Calculated properties

Calculations on the reaction La-O + H2 → La-H + H-O of one molecule with one La-O bond in amorphous La2O3 (at one 2.31 Å bond picked as typical, with the attacked La bonded to 5 O, and the leaving O to 4 La at angles of 98°, 103° and 124° to the bond) with r2SCAN+rVV10 (remark: this method missed its lab check on reaction energies; a learned potential made the glass; other bonds change too; the search is unsure in glasses with a metal; the attacked bond doesn't fully break) yield a free energy of reaction (each gas at 1 bar, 25 °C) of 0.92 eV, a free energy of reaction (each gas at 1 bar, 400 °C) of 1.41 eV and a free energy of reaction (each gas at 1 bar, 900 °C) of 2.06 eV.
Calculations on the reaction Si-O + NH3 → Si-NH2 + H-O of one molecule with one Si-O bond in a-TiSi<sub>2</sub>O<sub>6</sub> (single typical site, bond length 1.6 Å, target Si coordination: 4 O, leaving O coordination: 1 Si and 2 Ti, angles to the bond at O: 100°, 151°) with r2SCAN+rVV10 (remark: this method missed its lab check on reaction energies; a learned potential made the glass; other bonds change too; the search is unsure in glasses with a metal; the attacked bond doesn't fully break; includes a lasting rearrangement of the glass) yield a free energy of reaction (each gas at 1 bar, 25 °C) of 1.12 eV, a free energy of reaction (each gas at 1 bar, 400 °C) of 1.78 eV and a free energy of reaction (each gas at 1 bar, 900 °C) of 2.62 eV.
With r2SCAN+rVV10, we obtain for the reaction Si-O + CH3OH → Si-OCH3 + H-O of one molecule with one Si-O bond in porous carbon-doped oxide (SiCOH) with a methyl-to-silicon ratio of 2:3 (Si<sub>27</sub>C<sub>18</sub>O<sub>45</sub>H<sub>54</sub> supercell) (for one representative 1.61 Å Si–O bond, attacked Si coordinated by 4 O, leaving O by 2 Si, Si–O–Si angle 143°) (remark: this method missed its lab check on reaction energies; the glass is a bond-switching model) a free energy of reaction (each gas at 1 bar, 25 °C) of 0.63 eV, a free energy of reaction (each gas at 1 bar, 400 °C) of 1.26 eV and a free energy of reaction (each gas at 1 bar, 900 °C) of 2.04 eV.
Calculations on the reaction Si-C + HCl → Si-Cl + H-C of one molecule with one Si-C bond in hydrogenated amorphous silicon carbonitride (SiCN:H) with 21% H (modelled as Si46N32C26H28) (at one 1.94 Å bond picked for a low transition state, with the attacked Si bonded to 2 N and 2 C, and the leaving C to 4 Si at angles of 85°, 91° and 134° to the bond) with r2SCAN+rVV10 (remark: this method missed its lab check on reaction energies; the glass is a bond-switching model; this glass's gap and easiest reactions may be those of defects) yield a free energy of reaction (each gas at 1 bar, 25 °C) of 0.54 eV, a free energy of reaction (each gas at 1 bar, 400 °C) of 1.14 eV and a free energy of reaction (each gas at 1 bar, 900 °C) of 1.91 eV.
Calculations on the reaction Si-O + HCl → Si-Cl + H-O of one molecule with one Si-O bond in a-Hf<sub>2</sub>Si<sub>2</sub>O<sub>5</sub>N<sub>2</sub> (single typical site, bond length 1.62 Å, target Si coordination: 4 O, leaving O coordination: 1 Si and 2 Hf, angles to the bond at O: 125°, 126°) with r2SCAN+rVV10 (remark: this method missed its lab check on reaction energies; a learned potential made the glass; other bonds change too; the search is unsure in glasses with a metal; the molecule falls apart with no barrier; the attacked bond doesn't fully break) yield a free energy of reaction (each gas at 1 bar, 25 °C) of 3.15 eV, a free energy of reaction (each gas at 1 bar, 400 °C) of 3.75 eV and a free energy of reaction (each gas at 1 bar, 900 °C) of 4.52 eV.
With r2SCAN+rVV10, we obtain for the reaction Si-O + NH3 → Si-NH2 + H-O of one molecule with one Si-O bond in a-ZrSiO<sub>4</sub> (one site selected for a low-lying product, d(Si–O) = 1.68 Å, attacked Si with 4 O neighbors, leaving O with 1 Si and 2 Zr, ∠ at O = 101° and 129° from this bond) (remark: this method missed its lab check on reaction energies; a learned potential made the glass; other bonds change too; the search is unsure in glasses with a metal) a free energy of reaction (each gas at 1 bar, 25 °C) of -0.48 eV, a free energy of reaction (each gas at 1 bar, 400 °C) of 0.16 eV and a free energy of reaction (each gas at 1 bar, 900 °C) of 0.98 eV.
With r2SCAN+rVV10, we obtain for the reaction In-O + H2S → In-SH + H-O of one molecule with one In-O bond in amorphous In2O3 (at one 2.1 Å bond picked as typical, with the attacked In bonded to 5 O, and the leaving O to 4 In at angles of 99°, 106° and 126° to the bond) (remark: this method missed its lab check on reaction energies; a learned potential made the glass; other bonds change too; the search is unsure in glasses with a metal; includes a lasting rearrangement of the glass) a free energy of reaction (each gas at 1 bar, 25 °C) of 3.38 eV, a free energy of reaction (each gas at 1 bar, 400 °C) of 4.06 eV and a free energy of reaction (each gas at 1 bar, 900 °C) of 4.93 eV.
Calculations on the reaction Si-O + NH3 → Si-NH2 + H-O of one molecule with one Si-O bond in a-Y<sub>2</sub>Si<sub>2</sub>O<sub>7</sub> (attack on Si with 4 O ligands, at one bond of length 1.61 Å selected for a low TS, leaving O attached to 1 Si and 2 Y at 88° and 141° relative to the bond) with r2SCAN+rVV10 (remark: this method missed its lab check on reaction energies; a learned potential made the glass; other bonds change too; the search is unsure in glasses with a metal; the attacked bond doesn't fully break) yield a free energy of reaction (each gas at 1 bar, 25 °C) of 0.58 eV, a free energy of reaction (each gas at 1 bar, 400 °C) of 1.20 eV and a free energy of reaction (each gas at 1 bar, 900 °C) of 1.97 eV.
With r2SCAN+rVV10, we obtain for the reaction Sn-O + CH3OH → Sn-OCH3 + H-O of one molecule with one Sn-O bond in amorphous SnO2 (at one 2.11 Å bond picked as typical, with the attacked Sn bonded to 6 O, and the leaving O to 3 Sn at angles of 104° and 104° to the bond) (remark: this method missed its lab check on reaction energies; a learned potential made the glass; other bonds change too; the search is unsure in glasses with a metal; the molecule falls apart with no barrier; includes a lasting rearrangement of the glass) a free energy of reaction (each gas at 1 bar, 25 °C) of 4.14 eV, a free energy of reaction (each gas at 1 bar, 400 °C) of 4.91 eV and a free energy of reaction (each gas at 1 bar, 900 °C) of 5.88 eV.
With r2SCAN+rVV10, we obtain for the reaction Si-O + H2 → Si-H + H-O of one molecule with one Si-O bond in amorphous SiOₓ with x = 1.75 (modelled as Si40O70) (at one 1.62 Å bond picked as typical, with the attacked Si bonded to 4 O, and the leaving O to 2 Si at an angle of 125° to the bond) (remark: this method missed its lab check on reaction energies; the glass is a bond-switching model) a free energy of reaction (each gas at 1 bar, 25 °C) of 2.16 eV, a free energy of reaction (each gas at 1 bar, 400 °C) of 2.65 eV and a free energy of reaction (each gas at 1 bar, 900 °C) of 3.29 eV.
Calculations on the reaction Si-N + HCl → Si-Cl + H-N of one molecule with one Si-N bond in a-Si<sub>4</sub>O<sub>5</sub>N<sub>2</sub> (one site picked for a low product, d(Si–N) = 1.84 Å, CN(attacked Si) = 3 O + 1 N, CN(leaving N) = 3 Si, ∠Si–N–Si = 110° and 142° to this bond) with r2SCAN+rVV10 (remark: this method missed its lab check on reaction energies; a learned potential made the glass) yield a free energy of reaction (each gas at 1 bar, 25 °C) of -1.02 eV, a free energy of reaction (each gas at 1 bar, 400 °C) of -0.41 eV and a free energy of reaction (each gas at 1 bar, 900 °C) of 0.38 eV.
Calculations on the reaction Al-O + H2 → Al-H + H-O of one molecule with one Al-O bond in a-Al<sub>2</sub>SiO<sub>5</sub> (scission of a representative 1.74 Å bond, with 4 O around the attacked aluminum and 3 Al around the leaving oxygen, whose other bonds lie 100° and 129° from it) with r2SCAN+rVV10 (remark: this method missed its lab check on reaction energies; a learned potential made the glass; other bonds change too; the search is unsure in glasses with a metal; the attacked bond doesn't fully break) yield a free energy of reaction (each gas at 1 bar, 25 °C) of 2.79 eV, a free energy of reaction (each gas at 1 bar, 400 °C) of 3.29 eV and a free energy of reaction (each gas at 1 bar, 900 °C) of 3.97 eV.
With r2SCAN+rVV10, we obtain for the reaction Si-Si + H2S → Si-SH + H-Si of one molecule with one Si-Si bond in a-Si:H (10% H, H<sub>12</sub>Si<sub>108</sub> cell) (one bond chosen as typical (2.29 Å), attacked Si coordinated by 1 H and 3 Si, leaving Si by 4 Si, angles to the bond 103°, 113°, 123°) (remark: this method missed its lab check on reaction energies; a learned potential made the glass; other bonds change too; some cells of the glass have a lower form; the attacked bond doesn't fully break) a free energy of reaction (each gas at 1 bar, 25 °C) of 1.81 eV, a free energy of reaction (each gas at 1 bar, 400 °C) of 2.38 eV and a free energy of reaction (each gas at 1 bar, 900 °C) of 3.09 eV.
Calculations on the reaction Ge-Se + HBr → Ge-Br + H-Se of one molecule with one Ge-Se bond in a-GeSe<sub>2</sub> (attack on Ge bonded to 2 Se, cleaving one 2.44 Å bond to Se that bridges 2 Ge at 94°, site chosen for low product energy) with r2SCAN+rVV10 (remark: this method missed its lab check on reaction energies; a learned potential made the glass) yield a free energy of reaction (each gas at 1 bar, 25 °C) of 0.25 eV, a free energy of reaction (each gas at 1 bar, 400 °C) of 0.78 eV and a free energy of reaction (each gas at 1 bar, 900 °C) of 1.45 eV.